Simulation summary

double perovskite Sr₂InNbO₆ (P2₁/c), Mg on the In site (Mg_In) by r²SCAN with HSE06 band edges (remark: further charges may be stable) -> number of singly occupied orbitals in the +2 charge state 1, number of singly occupied orbitals in the 0 charge state 1, number of singly occupied orbitals in the -1 charge state 0.00
6H-perovskite Ba₃MgSb₂O₉, La on the Ba site (La_Ba), Wyckoff 2b, (x, y, z) = (0, 0, 0.25) by r²SCAN with HSE06 band edges -> number of singly occupied orbitals in the +1 charge state 0.00, number of singly occupied orbitals in the 0 charge state 1, number of singly occupied orbitals in the -1 charge state 0.00
MgPt₃O₆ (magnesium platinum oxide) (Cmmm), O vacancy defect (Vac_O), frac. coords [0.21, 0.37, 0], Wyckoff 8p by r²SCAN with HSE06 band edges -> number of singly occupied orbitals in the 0 charge state 0.00, number of singly occupied orbitals in the -1 charge state 1
SbOF₃ (P-1), native F interstitial (Fᵢ) by r²SCAN+rVV10 with HSE06 band edges -> number of singly occupied orbitals in the +1 charge state 0.00, number of singly occupied orbitals in the 0 charge state 1, number of singly occupied orbitals in the -1 charge state 0.00
HfO2 (Pca21), Mo on Hf's site by r²SCAN with HSE06 band edges -> number of singly occupied orbitals in the -4 charge state 0.00
Ba2ZnN2 (I4/mmm), Zn on N's site by r²SCAN with HSE06 band edges (remark: further charges may be stable) -> number of singly occupied orbitals in the +3 charge state 0.00, number of singly occupied orbitals in the +2 charge state 1, number of singly occupied orbitals in the +1 charge state 0.00, number of singly occupied orbitals in the 0 charge state 1
β-magnesium sulphate, C on the O site (C_O), 8d: 0.12, 0.07, 0.34 by r²SCAN with HSE06 band edges -> number of singly occupied orbitals in the +2 charge state 0.00, number of singly occupied orbitals in the +1 charge state 1, number of singly occupied orbitals in the 0 charge state 0.00, number of singly occupied orbitals in the -1 charge state 1, number of singly occupied orbitals in the -2 charge state 0.00
Sr₂Bi₂O₅ (strontium bismuth oxide) (P2₁/m), F on the O site (F_O), 4f site at (0.19, 0.51, 0.93) by r²SCAN with HSE06 band edges -> number of singly occupied orbitals in the +1 charge state 0.00, number of singly occupied orbitals in the 0 charge state 1, number of singly occupied orbitals in the -1 charge state 0.00
Pd₃P₂S₈ (palladium thiophosphate) (P-3m1), As on the S site (As_S), lattice site 6i, frac. coords [0.18, 0.82, 0.19] by r²SCAN+rVV10 with HSE06 band edges -> number of singly occupied orbitals in the +1 charge state 0.00, number of singly occupied orbitals in the 0 charge state 1, number of singly occupied orbitals in the -1 charge state 0.00
Zn₃O(SO₄)₂ (zinc oxysulfate) (P2₁/m), Li on the Zn site (Li_Zn), 2e site (0.37, 0.25, 0.26) by r²SCAN with HSE06 band edges (remark: further charges may be stable) -> number of singly occupied orbitals in the 0 charge state 1, number of singly occupied orbitals in the -1 charge state 0.00
Li4CaB10O16(OH)4 (Pnc2), Li on Ca's site by r²SCAN with HSE06 band edges (remark: further charges may be stable) -> number of singly occupied orbitals in the 0 charge state 1, number of singly occupied orbitals in the -1 charge state 0.00
kermesite (antimony oxysulfide), N on the S site (N_S), lattice site 2i, frac. coords [0.49, 0.31, 0.2] by r²SCAN+rVV10 with HSE06 band edges (remark: further charges may be stable) -> number of singly occupied orbitals in the 0 charge state 1, number of singly occupied orbitals in the -1 charge state 0.00
titanite-type CaAlTaO₅, Ta vacancy defect (Vac_Ta) by r²SCAN with HSE06 band edges -> number of singly occupied orbitals in the -5 charge state 0.00
AgAsTeO₆ (P-31c), Mo on the As site (Mo_As) by r²SCAN with HSE06 band edges -> number of singly occupied orbitals in the +1 charge state 0.00, number of singly occupied orbitals in the 0 charge state 1
Sr₃Al₃Ge₂SbO₁₄ (P321), Mg on the Al site (Mg_Al) by r²SCAN with HSE06 band edges (remark: further charges may be stable) -> number of singly occupied orbitals in the 0 charge state 1, number of singly occupied orbitals in the -1 charge state 0.00
K₂CdO₂ (potassium cadmium oxide) (Pbcn), K-on-Cd antisite (K_Cd) by r²SCAN with HSE06 band edges (remark: further charges may be stable) -> number of singly occupied orbitals in the 0 charge state 1, number of singly occupied orbitals in the -1 charge state 0.00